{"formula": "amorphous SiO2 bearing 2.1 trimethylsiloxy groups and 2.1 OH groups per nm²", "case": "etch step (*O)3Si(OSi(CH3)3) + HCl(g) → (*O)3SiCl + Si(CH3)3(OH)(g) (HCl replacing OSi(CH3)3), at the Si atom initially coordinated to four O atoms at 1.59, 1.61, 1.65 and 1.65 Å, breaking the 1.59 Å bond, 1.45 nm² supercell", "xc": "r²SCAN+rVV10", "remark": "one patch of a glass that a learned potential made; one site of one small amorphous model; the saddle covers only a later part of the step", "ΔZPE‡ (relative to the adsorbed state) [eV]": 0.05, "vibrational zero-point correction to the saddle-point energy relative to the infinitely separated reactants [eV]": 0.11}
{"formula": "H/Ge(111) at a coverage of one H on every top-layer Ge atom", "case": "etch step (*Ge)2Ge(OH)2 + H2O(g) + H2O(g) → (*Ge)Ge(OH)3 + *GeH + H2O(g) (H2O breaking the Ge-Ge back bond, with a second H2O as the proton's relay; once the site has reacted with 1 H2O), supercell cross-section 1.25 nm²", "xc": "r²SCAN+rVV10", "ΔZPE‡ (relative to the adsorbed state) [eV]": -0.16, "vibrational zero-point correction to the saddle-point energy relative to the infinitely separated reactants [eV]": 0.05, "zero-point contribution to the pre-reaction co-adsorption energy of the two molecules [eV]": 0.20, "zero-point energy correction to the reaction energy from separated reactants to separated products [eV]": -0.02}